Computed values

Crystal, Space group, Case, Method, Average DOS within approximately ±0.4 eV of the Fermi level [states/eV per atom]
Si3C, P-3m1, "As substituting for Si (next to 1 C), 16.7% As", OFR2, 0.244
monoclinic ordered Sn0.375Ge0.5625Si0.0625, Cm, "neutral vacant germanium site (site 9 of 9), supercell size: 32 atoms", r²SCAN, 0.212
rhombohedral Y8As3PS3, R-3m, "neutral interstitial hydrogen atom, supercell size: 30 atoms", LDA, 0.367
tetragonal In4Pd2Rh, I4/mmm, "neutral palladium-on-rhodium antisite defect, supercell size: 28 atoms", r²SCAN, 0.420